With r2SCAN meta-GGA, we obtain for HfZnF₆ in C2/m, no. 12 a formation energy per atom of -3.51 eV/atom.

Calculations on Cd3HfCl6 in C2/m with rev-vdW-DF2 yield a formation energy per atom of -1.34 eV/atom.

With r2SCAN meta-GGA, we obtain for Zr₄CN₃ in P4/mmm, no. 123 (no spin) a formation energy per atom of -1.73 eV/atom.

With DFT (PBEsol), we obtain for ThYP₂ in P4/mmm, no. 123 a formation energy per atom of -1.62 eV/atom.

Calculations on Zn₂SrSi₂ in I4/mmm, no. 139 with r2SCAN meta-GGA yield a formation energy per atom of -0.36 eV/atom.

Calculations on Tl₄Y₃Ge in I4/mcm, no. 140 with r2SCAN meta-GGA yield a formation energy per atom of -0.49 eV/atom.

With r²SCAN+rVV10, we obtain for MnSbSe₂Cl in C2/m, no. 12 a formation energy per atom of -0.82 eV/atom.

With r²SCAN+rVV10, we obtain for Pb2InTe3 in P-3m1 a formation energy per atom of -0.42 eV/atom.

Calculations on Pt₂MgLi in Fm3̄m, no. 225 with r2SCAN meta-GGA yield a formation energy per atom of -0.73 eV/atom.

With r²SCAN+D4, we obtain for AlBiTe in R3̄m, no. 166 a formation energy per atom of -0.25 eV/atom.

With DFT (PBEsol), we obtain for Y₂Li₂S₃ in R3̄m, no. 166 a formation energy per atom of -1.79 eV/atom.

Calculations on ordered Ga₀.₅Al₁.₅O₃ in R3, no. 146 with HSE06 hybrid DFT yield a formation energy per atom of -2.84 eV/atom.

With rev-vdW-DF2, we obtain for TaHgS₂ in Pbcm, no. 57 a formation energy per atom of -0.86 eV/atom.

Calculations on ReTiHf in I4mm, no. 107 with r2SCAN meta-GGA yield a formation energy per atom of -0.27 eV/atom.

With r²SCAN+rVV10, we obtain for β-BiCsS₂ a formation energy per atom of -0.88 eV/atom.

With r²SCAN+rVV10, we obtain for La₂GeSiTe in R3m, no. 160 a formation energy per atom of -1.23 eV/atom.

With r²SCAN+rVV10, we obtain for CuSc₃N in R3̄c, no. 167 a formation energy per atom of -1.02 eV/atom.

With r2SCAN meta-GGA, we obtain for Sc₂RbCsO₄ in Pm, no. 6 a formation energy per atom of -2.84 eV/atom.

Calculations on Al₇Be₂C in P3̄m1, no. 164 with r2SCAN meta-GGA yield a formation energy per atom of 0.04 eV/atom.

With r2SCAN meta-GGA, we obtain for CrB-type RuTh a formation energy per atom of -0.54 eV/atom. Experiment gives it a formation enthalpy of -121.8 kJ/mol (orthorhombic, 298 K).

Calculations on Sr7Cl2F12 in P-6 with r2SCAN meta-GGA yield a formation energy per atom of -4.05 eV/atom.

With r2SCAN meta-GGA, we obtain for BaPtSi in P213 a formation energy per atom of -1.08 eV/atom.

Calculations on K2ZnCl4 in Pnma with r²SCAN+rVV10 yield a formation energy per atom of -1.96 eV/atom.

With r2SCAN meta-GGA, we obtain for PbCdNa₇ in F222, no. 22 a formation energy per atom of -0.08 eV/atom.